KTbGeS₄ in P2₁, no. 4, electron transport by r2SCAN+SOC → Seebeck coefficient α for a doping density of 1e+18/cm³ at 900 K -718 μV K⁻¹, Seebeck coefficient α for a doping density of 1e+19/cm³ at 900 K -520 μV K⁻¹, Seebeck coefficient α for a doping density of 1e+20/cm³ at 900 K -322 μV K⁻¹, Seebeck coefficient α for a doping density of 1e+21/cm³ at 900 K -126 μV K⁻¹
Sr₂SnO₂Se₂ in C2/m, no. 12, electron transport by r2SCAN+SOC → Seebeck coefficient α for a doping density of 1e+18/cm³ at 900 K -762 μV K⁻¹, Seebeck coefficient α for a doping density of 1e+19/cm³ at 900 K -564 μV K⁻¹, Seebeck coefficient α for a doping density of 1e+20/cm³ at 900 K -366 μV K⁻¹, Seebeck coefficient α for a doping density of 1e+21/cm³ at 900 K -174 μV K⁻¹
Sr2CrN3 in P-1, electrons by r2SCAN+SOC (remark: The undoped crystal's own electrons and holes change the coefficient by 10 μV/K or more up to 10¹⁹ per cm³ at 900 K, and the second set's often at heavier doping and lower temperature too. Those values hang on the gap, and on giving electrons and holes the same relaxation time. r2SCAN usually makes a gap too narrow. HSE06 gives these bands a gap of 1.94 eV) → Seebeck coefficient α for a doping density of 1e+18/cm³ at 900 K -434 μV K⁻¹, Seebeck coefficient α for a doping density of 1e+19/cm³ at 900 K -510 μV K⁻¹, Seebeck coefficient α for a doping density of 1e+20/cm³ at 900 K -347 μV K⁻¹, Seebeck coefficient α for a doping density of 1e+21/cm³ at 900 K -154 μV K⁻¹
Na₅GaGe₂ in P2₁/m, no. 11, electron transport by r2SCAN+SOC (remark: The undoped crystal's own electrons and holes change the coefficient by 10 μV/K or more up to 10¹⁸ per cm³ at 600 K and up to 10¹⁹ at 900 K, and the second set's often at heavier doping and lower temperature too. Those values hang on the gap, and on giving electrons and holes the same relaxation time. r2SCAN usually makes a gap too narrow. HSE06 gives these bands a gap of 0.38 eV) → Seebeck coefficient α for a doping density of 1e+18/cm³ at 900 K -214 μV K⁻¹, Seebeck coefficient α for a doping density of 1e+19/cm³ at 900 K -274 μV K⁻¹, Seebeck coefficient α for a doping density of 1e+20/cm³ at 900 K -219 μV K⁻¹, Seebeck coefficient α for a doping density of 1e+21/cm³ at 900 K -104 μV K⁻¹